amorphous In-Ga-Zn oxide (In:Ga:Zn = 3:1:2), hydroxyl's O at an O vacancy holding two H (charge +2) / HSE06 on r2SCAN geometries (remark: such values missed their lab check; a learned potential made the glass; some sites include a lasting rearrangement of the glass) / site-averaged magnitude of C_Q for ¹⁷O (7 sites) 5.21 MHz / lower end of the range of ¹⁷O C_Q magnitudes across 7 sites 3.06 MHz / largest absolute ¹⁷O quadrupole coupling constant C_Q among 7 sites 6.57 MHz / 1σ scatter of absolute ¹⁷O C_Q values over 7 sites 1.26 MHz
non-crystalline In–Ga–Zn oxide with [In]:[Ga]:[Zn] = 1:1:2, O atom (of those within 4 Å) whose 1s level changes most at an O vacancy holding two H (charge 0) / DFT-r2SCAN (remark: such values missed their lab check; a learned potential made the glass; some sites include a lasting rearrangement of the glass) / site-averaged magnitude of C_Q for ¹⁷O (8 sites) 2.67 MHz / lower end of the range of ¹⁷O C_Q magnitudes across 8 sites 1.12 MHz / largest absolute ¹⁷O quadrupole coupling constant C_Q among 8 sites 5.32 MHz / 1σ scatter of absolute ¹⁷O C_Q values over 8 sites 1.44 MHz
amorphous GaZnO_x (Ga/Zn = 2/1), hydroxyl's O at interstitial H (charge +1) / HSE06 on r2SCAN geometries (remark: such values missed their lab check; a learned potential made the glass; some sites include a lasting rearrangement of the glass) / site-averaged magnitude of C_Q for ¹⁷O (32 sites) 6.11 MHz / lower end of the range of ¹⁷O C_Q magnitudes across 32 sites 3.39 MHz / largest absolute ¹⁷O quadrupole coupling constant C_Q among 32 sites 7.90 MHz / 1σ scatter of absolute ¹⁷O C_Q values over 32 sites 1.02 MHz / ¹⁷O quadrupole coupling constant magnitude C_Q averaged over the 12 sites where the ¹⁷O bonds to 2 Ga 6.65 MHz / absolute value of C_Q(¹⁷O), averaged over the 10 sites with 1 Ga + 1 Zn coordination 6.52 MHz
amorphous InGaZnO4, O atom (of those within 4 Å) whose 1s level changes most at interstitial H (charge -1) / DFT-r2SCAN (remark: such values missed their lab check; a learned potential made the glass; some sites aren't minima in HSE06; some sites include a lasting rearrangement of the glass; most sites probably have a lower form) / site-averaged magnitude of C_Q for ¹⁷O (66 sites) 3.62 MHz / lower end of the range of ¹⁷O C_Q magnitudes across 66 sites 1.09 MHz / largest absolute ¹⁷O quadrupole coupling constant C_Q among 66 sites 6.10 MHz / 1σ scatter of absolute ¹⁷O C_Q values over 66 sites 1.35 MHz / absolute value of C_Q(¹⁷O), averaged over the 4 sites with 2 Ga + 1 Zn coordination 5.12 MHz
non-crystalline In–Ga–Zn oxide with [In]:[Ga]:[Zn] = 1:3:6, O atom (of those within 4 Å) whose 1s level changes most at an O vacancy holding one H (charge +1) / DFT-r2SCAN (remark: such values missed their lab check; a learned potential made the glass; some sites include a lasting rearrangement of the glass) / site-averaged magnitude of C_Q for ¹⁷O (24 sites) 3.82 MHz / lower end of the range of ¹⁷O C_Q magnitudes across 24 sites 1.82 MHz / largest absolute ¹⁷O quadrupole coupling constant C_Q among 24 sites 5.90 MHz / 1σ scatter of absolute ¹⁷O C_Q values over 24 sites 1.32 MHz / absolute value of C_Q(¹⁷O), averaged over the 4 sites with 2 Ga + 1 Zn coordination 4.94 MHz / absolute value of C_Q(¹⁷O), averaged over the 5 sites with 1 Ga + 2 Zn coordination 4.89 MHz
amorphous In-Ga-Zn oxide (In:Ga:Zn = 1:3:2), O atom (of those within 4 Å) whose 1s level changes most at an O vacancy (charge +2) / DFT-r2SCAN (remark: such values missed their lab check; a learned potential made the glass; some sites include a lasting rearrangement of the glass) / absolute value of C_Q(¹⁷O), averaged over the 5 sites with 1 In + 2 Ga coordination 5.86 MHz / average absolute quadrupolar coupling constant C_Q of O-17, 6 sites bonded to 1 In, 2 Ga and 1 Zn 2.67 MHz / average absolute quadrupolar coupling constant C_Q of O-17, 3 sites bonded to 1 In, 1 Ga and 1 Zn 5.50 MHz / average absolute quadrupolar coupling constant C_Q of O-17, 3 sites bonded to 1 In, 1 Ga and 2 Zn 3.07 MHz
non-crystalline In–Ga–Zn oxide with [In]:[Ga]:[Zn] = 1:1:4, O atom (of those within 4 Å) whose 1s level changes most at an O vacancy holding one H (charge +1) / LAK on r2SCAN geometries (remark: such values missed their lab check; a learned potential made the glass; some sites include a lasting rearrangement of the glass) / site-averaged magnitude of C_Q for ¹⁷O (18 sites) 2.76 MHz / lower end of the range of ¹⁷O C_Q magnitudes across 18 sites 1.00 MHz / largest absolute ¹⁷O quadrupole coupling constant C_Q among 18 sites 5.19 MHz / 1σ scatter of absolute ¹⁷O C_Q values over 18 sites 1.13 MHz / absolute value of C_Q(¹⁷O), averaged over the 4 sites with 1 Ga + 3 Zn coordination 2.83 MHz / absolute value of C_Q(¹⁷O), averaged over the 4 sites with 2 In + 2 Zn coordination 2.50 MHz
amorphous GaZnO_x (Ga/Zn = 1/1), hydroxyl's O at interstitial H (charge +1) / HSE06 on r2SCAN geometries (remark: such values missed their lab check; a learned potential made the glass; some sites include a lasting rearrangement of the glass) / absolute value of C_Q(¹⁷O), averaged over the 9 sites with 1 Ga + 2 Zn coordination 4.85 MHz / ¹⁷O quadrupole coupling constant magnitude C_Q averaged over the 5 sites where the ¹⁷O bonds to 3 Zn 5.76 MHz